Simulation summary

DFT (PBEsol) run on trigonal ScIn2N3 (scandium indium nitride) (P3m1), (11-20) facet, 5.2-Å-thick slab finished: surface energy γ = 1.56 J m-2
r2SCAN+D3(BJ)-ATM run on trigonal Hg3SeTe2 (P3m1), I_{Te} defect (site 3 of 4), 1 in every 16 substituted finished: energy of substitution = -0.29 eV
DFT (r2SCAN) run on Cd4ZnS5 (Imm2) finished: computed VBM–CBM gap = 1.65 eV
DFT (PBEsol) run on trigonal LaLuO3 (lanthanum lutetium oxide) (P3m1), (11-20) facet, 7.5-Å-thick slab finished: E_vac − E_CBM = 1.37 eV